First-principles data

With r2SCAN+U shifted to the HSE06 gap, we obtain for Fe4(PO4)3(OH)3 (C2/c, monoclinic) a n at 589 nm along the indicatrix axis 8° from the crystallographic c axis of 1.87, a refractive index nb at 589 nm of 1.91 and a principal refractive index at 589 nm (axis close to the bc-plane normal) of 1.91.

With r2SCAN shifted to the HSE06 gap + spin-orbit coupling, we obtain for Pb4(CO3)Cl6·H2O (P2_1/m, monoclinic) a n at 589 nm along the indicatrix axis 38° from the crystallographic c axis of 2.19, a refractive index nb at 589 nm of 2.24 and a 589 nm refractive index along an indicatrix axis inclined at 40° to a of 2.27.